[PET-OMat-S (machine-learned potential)] RbFe2O6 (Fd-3m) (remark: without LO-TO splitting): highest Γ-point phonon frequency = 523 1/cm
[PET-MAD-S 1.6 (machine-learned potential)] aluminum indium gallium selenide Al2InGaSe6 (P-3m1) (remark: without LO-TO splitting): highest Γ-point phonon frequency = 381 1/cm